Calculated properties

Pa₄NpO₁₀ (space group R3̄m) / r2SCAN / total magnetic moment per atom 0.47 Bohr magnetons per atom
AgBiVO₅ (space group P1̄) / r2SCAN / electric field gradient (EFG) Vzz at vanadium nuclei -1.80 ×10²¹ V/m² / electric field gradient asymmetry η at the vanadium nucleus 0.44 / magnitude of CQ(V) 2.26 MHz / highest NQR transition frequency for V 0.475 MHz
Sc4SnGeC2 (space group P-6m2) / r2SCAN / electric field gradient (EFG) Vzz at carbon nuclei 0.47 ×10²¹ V/m² / electric field gradient asymmetry η at the carbon nucleus 0.00
SnSe2 (space group R-3m) / r2SCAN+rVV10 / modulus of elasticity in shear 18.3 GPa / E 45.8 GPa / Poisson ratio 0.25 / ρ 5.72 g cm⁻³ / B 23.1 GPa / A^U 5.7; vs measured: SnSe2 (trigonal, P-3m1): density = 6.01 g/cm³
CuPtTeO6 (space group C2/c) / r2SCAN+U / average volume per atom 11.3 A^3/atom
C₄H₄N₄O₂ (space group Pccn) / r2SCAN + SOC / spin-splitting energy ΔE (VB) 0.00 meV / VB spin-splitting coefficient α 0.00 eV Å / SOC-induced conduction-band spin splitting 0.00 meV / SOC-induced spin-splitting parameter α (conduction band) 0.00 eV Å
CsNaTiBr6 (space group P312) / r2SCAN+rVV10 / cesium 5p occupation number per atom 6.0 / centre of gravity of the occupied Cs 5p states with respect to the top of the valence band -6.61 eV / titanium 3d occupation number per atom 2.5 / bromine 4p occupation number per atom 5.5 / centre of gravity of the occupied Br 4p states with respect to the top of the valence band -1.25 eV
Y₂H₂IBr₃ (space group P3m1) / r2SCAN+rVV10 / electron mass m* in the basal (ab) plane 1.6 m₀ / effective mass of electrons along the crystallographic c axis 0.81 m₀